First-principles data

Calculations on the dissociation of adsorbed H2O into adsorbed OH and H on Ru(10-15) with 1.8 preadsorbed Cp ligands per nm² (1.69 nm² cell) with rev-vdW-DF2 yield an O-H bond length in the transition state (breaking bond) of 1.42 Å, a magnitude of the imaginary frequency at the transition state in the rigid-slab approximation of 1165 1/cm, a net Bader charge on the adsorbate in the activated complex of -0.37 e and a zero-point energy correction to the forward activation energy of -0.20 eV.